In2GaAlNP3 (space group #8) / GGA-PBEsol / energy relative to the composition-weighted average of Ga3AlNP3 and In3AlNP3 in their R3m forms: -44.53 meV atom⁻¹